Simulation summary

With LDA, we obtain for lithium bismuth antimonide (Li₉BiSb₂) [Immm] a volume of 16.8 Å³/atom.